According to r2SCAN+rVV10, KTmGeCl6 [#149] has an electron effective mass for density of states calculations of 2.1 m₀, a conduction-band effective DOS at 300 K of 7.4e+19 per cm³, an energy offset of the second conduction band from the first of 0.24 eV, a hole effective mass of 8.6 m₀, a mdh* of 10 m₀ and a hole effective density of states (Nv) at 300 K of 8.3e+20 per cm³. At the r²SCAN level, La2Ir2CuSi3 [Amm2] shows a shear modulus G of 81.9 GPa, an elastic modulus (E) of 203 GPa, a Poisson's ratio σ of 0.24, a mass density of 8.94 g/cm^3, a hydrostatic bulk modulus of 130 GPa and an A^U of 0.14. At the r2SCAN+rVV10 level, CsTl2VSe4 [#121] shows a mh (∥ ab) of 0.91 m₀ and a c-axis hole effective mass of 1.5 m₀. At the r²SCAN level, LaIrC2 [#9] shows a R(450 nm) of 41 %, a R(550 nm) of 43 %, a R(633 nm) of 48 % and a R(650 nm) of 47 %. At the r2SCAN+rVV10 level, C8H14F2O5 [#2] shows an average QTAIM charge of C of 0.60 e, an average QTAIM charge of H of 0.17 e, an average QTAIM charge of O of -1.17 e and an average QTAIM charge of F of -0.68 e. According to r2SCAN+U, K2Mn2CrO6 [#5] has a Js of 0.16 T. According to r2SCAN+rVV10, C16H10Cl4O6Zn [#2] has an energy spacing of the two uppermost valence bands of 0.01 eV. At the r²SCAN level, Sr3Ru2O7 [Ccce] shows an average QTAIM charge of Sr of 1.61 e, an average QTAIM charge of Ru of 1.83 e and an average QTAIM charge of O of -1.21 e.